With r2SCAN ΔSCF on r2SCAN+rVV10 geometries, we obtain for a Si atom (bonded to 3 O and C) of intact adsorbed (3-aminopropyl)triethoxysilane on dehydrated amorphous SiO2 surface exposing strained silicon atoms and bearing 1.4 free OH groups per square nanometer (adsorbate coverage of 0.69 per nm²) (remark: not checked against measurements; one small patch, and a learned potential made the glass; the surface is metastable, as it has a lower form) a core-level Si 2p3/2 binding-energy shift (relative to Si bonded to 3 O and C in gaseous APTES) of 0.94 eV, an initial-state part of the Si 2p3/2 shift (relative to Si bonded to 3 O and C in gaseous APTES) of 1.56 eV and a final-state (screening) part of the Si 2p3/2 shift (relative to Si bonded to 3 O and C in gaseous APTES) of -0.62 eV.
Calculations on a Si atom (in Cl3Si; bonded to 3 Cl, and to Zr of the surface) of the adsorbed product of the step SiCl3* → SiCl2* + Cl* (earlier: Si2Cl6 dissociates at its bond to SiCl3; SiCl3 = trichlorosilyl) on bare monoclinic ZrO2(-111) (coverage 0.75 per nm²) with r2SCAN ΔSCF on r2SCAN+rVV10 geometries (remark: not checked against measurements; the product may have lower forms) yield a Si 2p3/2 binding energy shift relative to Si bonded to 3 Cl and Si in gas-phase Si2Cl6 of -2.79 eV, a Si 2p3/2 BE shift due to initial-state effects (ref. Si bound to 3 Cl and Si in Si2Cl6 vapour) of -1.71 eV and a relaxation contribution to the Si 2p3/2 chemical shift, referenced to silicon bonded to 3 Cl and one Si in the free Si2Cl6 molecule of -1.08 eV.